DFT results

## GaAlPAs (Pmm2), +0.75% isotropic strain within the (100) plane
PBEsol results
energy relative to the unstrained cell: 1.084 meV/atom
mean in-plane stress, positive in tension: 1.227 GPa

## zinc metagermanate ilmenite, -2.25% isotropic strain within the (11-20) plane
rigid-ion Morse (force field) results
energy relative to the unstrained cell: 12.19 meV/atom
mean in-plane stress, positive in tension: -9.306 GPa

## Al8PAs5Sb2 (R3m), +0.5% biaxial strain in the (11-20) plane
PET-OMat-S (machine-learned potential) results
energy relative to the unstrained cell: 0.489 meV/atom
mean in-plane stress, positive in tension: 0.649 GPa

## Hf6NiGa2 (P-62m), -1.5% [0001] uniaxial strain
r²SCAN results
remark: doubtful
energy relative to the unstrained cell: 2.516 meV/atom

## Zr4RuSi4 (C2/m), applied [010]–[001] shear of +3.6%
PET-OMat-S (machine-learned potential) results
energy relative to the unstrained cell: 9.239 meV/atom
shear stress: 4.754 GPa

## CoSnO3 (R-3), -2% uniaxial strain along [0001]
rigid-ion Morse (force field) results
energy relative to the unstrained cell: 2.769 meV/atom
uniaxial stress, positive in tension: -3.812 GPa

## Cd3Hg2ZnTe6 (Cm), -1.5% biaxial strain in the (001) plane
PET-MAD-S 1.6 (machine-learned potential) results
energy relative to the unstrained cell: 3.180 meV/atom
mean in-plane stress, positive in tension: -1.005 GPa

## IrRu5 (Cmmm), -2% isotropic strain within the (001) plane
PET-OMAD-S (machine-learned potential) results
energy relative to the unstrained cell: 22.12 meV/atom
mean in-plane stress, positive in tension: -13.60 GPa

## Sr2Zn3Ga4Si (P-4m2), +1.6% biaxial strain in the (001) plane, other dimensions held
PET-MAD-S 1.6 (machine-learned potential) results
energy relative to the unstrained cell: 3.671 meV/atom
mean in-plane stress, positive in tension: 1.777 GPa

## C4N5Se3 (P-1), biaxially strained by +2% in the (001) plane, cell otherwise fixed
rVV10 results
energy relative to the unstrained cell: 2.081 meV/atom
mean in-plane stress, positive in tension: 0.984 GPa

## MgCd2Zn2O5 (I-4m2), biaxially strained by +1.6% in the (001) plane, cell otherwise fixed
MACE-MPA-0 (machine-learned potential) results
energy relative to the unstrained cell: 4.813 meV/atom
mean in-plane stress, positive in tension: 3.337 GPa

## high quartz (silicon(IV) oxide), +1.6% [0001] uniaxial strain
optB88-vdW results
energy relative to the unstrained cell: 1.073 meV/atom
uniaxial stress, positive in tension: 1.581 GPa

## ZrTa6C7 (C2/m), +2% isotropic strain within the (001) plane
PET-MAD-S 1.6 (machine-learned potential) results
energy relative to the unstrained cell: 12.71 meV/atom
mean in-plane stress, positive in tension: 8.962 GPa

## Co3Cu (P-6m2), -0.8% isotropic strain within the (0001) plane
MEAM (force field) results
energy relative to the unstrained cell: 1.589 meV/atom
mean in-plane stress, positive in tension: -2.833 GPa

## SnC9Si2 (P-4m2), uniaxial ε_[110] = +3.6%, ε⊥ = 0
r²SCAN results
energy relative to the unstrained cell: 15.73 meV/atom
uniaxial stress, positive in tension: 16.29 GPa

## dimagnesium iron hexahydride (Mg2FeH6) (Fm-3m), applied [110]–[001] shear of +4.5%
MACE-MPA-0 (machine-learned potential) results
energy relative to the unstrained cell: 2.890 meV/atom
shear stress: 2.867 GPa

## perfluoronaphthalene (C10F8), +0.8% [010] uniaxial strain
PET-OMat-S+D3(BJ) (machine-learned potential) results
energy relative to the unstrained cell: -0.001 meV/atom
uniaxial stress, positive in tension: -0.017 GPa

## iron trigallide (FeGa3) (P42/mnm), +0.75% [100] uniaxial strain
MACE-MPA-0+D3(BJ) (machine-learned potential) results
energy relative to the unstrained cell: 0.360 meV/atom
uniaxial stress, positive in tension: 1.018 GPa

## TiSiGe (P2/c), biaxially strained by -4.5% in the (010) plane, cell otherwise fixed
PET-OMAD-S (machine-learned potential) results
energy relative to the unstrained cell: 61.66 meV/atom
mean in-plane stress, positive in tension: -17.02 GPa

## Bi2Ge3O9 (P63/m), biaxially strained by +1.5% in the (0001) plane, cell otherwise fixed
PBEsol results
energy relative to the unstrained cell: 1.952 meV/atom
mean in-plane stress, positive in tension: 1.730 GPa

## Zn7CuO8 (P4/mmm), +2% biaxial strain in the (110) plane, other dimensions held
r²SCAN results
remark: doubtful
energy relative to the unstrained cell: 10.21 meV/atom

## W3Ti2Si2C7 (R3m), -2% [0001] uniaxial strain
PET-OMat-S (machine-learned potential) results
energy relative to the unstrained cell: 4.040 meV/atom
uniaxial stress, positive in tension: -5.008 GPa

## MgZnS2 (P-4m2), -0.75% isotropic strain within the (001) plane
SCAN results
energy relative to the unstrained cell: 0.763 meV/atom
mean in-plane stress, positive in tension: -0.680 GPa

## NaBa4Ta3O12 (Im-3m), applied [110]–[001] shear of +4.5%
r²SCAN results
energy relative to the unstrained cell: 7.562 meV/atom
shear stress: 3.795 GPa

## Na5AgAs2S8 (Pm), +0.75% uniaxial strain along [010]
PBEsol results
energy relative to the unstrained cell: 0.086 meV/atom
uniaxial stress, positive in tension: 0.233 GPa

## iridium(IV) fluoride (IrF4) (Fdd2), biaxially strained by +1% in the (100) plane, cell otherwise fixed
MACE-MPA-0 (machine-learned potential) results
remark: doubtful: it relaxed to a cell whose proportions differ from the given one's by over 8%
energy relative to the unstrained cell: 0.812 meV/atom
mean in-plane stress, positive in tension: 0.907 GPa

## Ge3Si3C4 (Imm2), applied [010]–[100] shear of +2.25%
PET-OMat-S (machine-learned potential) results
energy relative to the unstrained cell: 1.560 meV/atom
shear stress: 1.640 GPa

## Mn4CoPtNi4 (P4/m), biaxially strained by +3% in the (001) plane, cell otherwise fixed
CHGNet 0.3.0 (machine-learned potential) results
remark: not the ground state
energy relative to the unstrained cell: 9.806 meV/atom
mean in-plane stress, positive in tension: 4.915 GPa

## Ga2AlN3 (P3m1), -1% isotropic strain within the (0001) plane
PBEsol results
energy relative to the unstrained cell: 3.445 meV/atom
mean in-plane stress, positive in tension: -4.521 GPa

## Ta3Ni4 (I4/mmm), +2% [100] uniaxial strain
EAM (force field) results
energy relative to the unstrained cell: -0.840 meV/atom
uniaxial stress, positive in tension: -0.939 GPa

## Ba3SSe2 (P-3m1), +2% biaxial strain in the (11-20) plane, other dimensions held
r²SCAN results
energy relative to the unstrained cell: 7.586 meV/atom
mean in-plane stress, positive in tension: 1.748 GPa

## InSb (Pmna), -3% uniaxial strain along [001]
r²SCAN results
remark: doubtful
energy relative to the unstrained cell: 6.101 meV/atom